Calculated properties

LDA run on NaInF4 (space group R-3m) finished: unit-cell parameter a = 3.752 angstrom, unit-cell edge length c = 17.68 angstrom, calculated density = 4.939 g cm⁻³, average nearest-neighbor distance ⟨d_NN⟩ = 2.143 angstrom